- amorphous InGaZnO₄ cooled from the melt at 270 K/ps, O atom (bonded to 3 In; 2.25 Å from the defect) at an O vacancy (charge +2; the missing O was bonded to 3 In and 1 Ga; nearest metals In at 2.0 Å, In at 2.2 Å, Ga at 2.8 Å, In at 2.8 Å and In at 3.5 Å): r²SCAN (remark: such values missed their lab check; a learned potential made the glass; the structure isn't a minimum in HSE06; includes a lasting rearrangement of the glass) ¹⁷O quadrupolar coupling constant C_Q 5.63 MHz, η (EFG) 0.65